Q: What does PBE0-D3(BJ)//ωB97X-D3(BJ) give for the gas-phase DEA reaction e⁻ + HfH → Hf + H⁻ (remark: not checked against measurements; an atom's spin-orbit lowering may be too small)?
A: The minimum energy thermochemically required for the reaction at 0 K is 2.07 eV.

Q: What does r2SCAN+rVV10 give for the band of the antisymmetric B-H stretch of BH2 bonded to Ge and Si (one mode per cell) at the reacting site after the step BH3(g) + H* → BH2* + H2(g) (at a surface Ge atom next to Si) on Si(001)-2x1 with a chemisorbed H layer (2.4 nm² surface cell) (remark: not checked against measurements; this method's intensities are noisy on Si and Ge, and weak ones by twofold or more; the product may have lower forms)?
A: The IR intensity per cell from the dynamic dipole normal to the surface is 9.0 km/mol.

Task: estimate the a collision-limit estimate on PBE0-D3(BJ) result for the gas-phase reaction WF3(OH)3 → WF3(OH)2 + OH (remark: not checked against measurements).
Answer: log10 of the upper limit to the high-pressure-limit rate constant (s⁻¹) at 200 °C -20.4, log10 of the upper limit to the high-pressure-limit rate constant (s⁻¹) at 300 °C -13.6 and log10 of the upper limit to the high-pressure-limit rate constant (s⁻¹) at 400 °C -8.8

Task: estimate the PBEsol result for Th at the Σ5 (210)[001] symmetric tilt grain boundary in fcc Ir (one solute atom per 0.83 nm²) (remark: only its sign in r2SCAN was checked against measurements; the fracture surfaces are metastable).
Answer: ΔW_sep per solute atom (Rice-Wang), solute at the most stable site of either fracture surface, negative for embrittlement -2.38 eV